DFT results

1. BiCaSr in P4/nmm: r²SCAN+rVV10 mean Bader charge (Sr) 1.29 e, mean Bader charge (Ca) 1.18 e, mean Bader charge (Bi) -2.22 e
2. C6Ca3Fe2MgO18 in P-1: r²SCAN+U bulk modulus 100 GPa
3. CdHNO4 in P21/c: r2SCAN electron density of states mass 1.7 m_e, effective density of conduction states at 300 K 5.4e+19 per cm³, distance to the next conduction band 0.18 eV, hole mass 14 m_e, hole density of states mass 24 m_e, effective density of valence states at 300 K 2.9e+21 per cm³
4. GaI6Tl2Y in R3: r²SCAN+rVV10 field gradient Vzz (Y) 0.34 ×10²¹ V/m², field gradient's asymmetry (Y) 0.00, field gradient Vzz (Ga) 0.57 ×10²¹ V/m², field gradient's asymmetry (Ga) 0.00, quadrupole coupling size (Ga) 2.37 MHz, highest NQR line (Ga) 1.18 MHz